Crystal & Symmetry & Functional & Mass per unit volume [g/cm3] & Energy above the convex hull of competing phases [meV/atom] & DOS(EF) [per eV per atom] \\
\hline
WReGa & P4/nmm, No. 129 & vdW-DF-cx & 16.42 & 2 & 0.16 \\